Computed values

rhombohedral V₂Ta₃Hf₂C₇ [#160]
functional: MACE-MPA-0 (machine-learned potential)
atomic volume: 10.9 Å³/atom

tetragonal Pt₃Fe₃TaSc [#115], -1% biaxial strain in the (001) plane
functional: PET-OMat-S (machine-learned potential)
atomic volume: 14.5 Å³/atom

rhombohedral Mn₄SrO₈ [#166]
functional: SevenNet-l3i5 (machine-learned potential)
minimum optical phonon frequency ω_min at the Γ point (imaginary modes negative): 80.01 cm^-1

triclinic Ga₃AlAs₂Sb₂ [#1], P1 order with 46% unlike pairs
functional: revPBE
remark: doubtful: it includes the strain energy of another functional's geometry
ΔEf: -0.26 eV atom⁻¹

orthorhombic Ti₂N₂O [#36], +2% uniaxial strain along [100], other dimensions held
functional: LDA+U
remark: doubtful
direction-averaged hole mass mh (harmonic mean): 2.137 m_0

VGa3 [Pm-3n]
functional: GGA-PBEsol
remark: not the ground state; doubtful
a-axis lattice constant: 5.004 Å
mean distance to the closest neighbouring atom: 2.576 Å
distance from gallium to the closest atom in its first coordination shell: 2.502 Å
largest Ga–ligand distance in the first coordination shell: 3.065 Å

hexagonal MoWS₂Se₂ [#187], +1.5% biaxial strain in the (0001) plane
functional: GFN1-xTB (tight binding)
remark: doubtful: it relaxed to a cell whose proportions differ from the given one's by over 8%
minimum optical phonon frequency ω_min at the Γ point (imaginary modes negative): 22.65 cm^-1

2H-SiC
functional: PET-OMAD-S (machine-learned potential)
ΔEf: -0.27 eV atom⁻¹
experimental value: SiC (phase not stated): formation enthalpy = -65.3 kJ/mol, or -0.338 eV/atom (298 K, marked uncertain)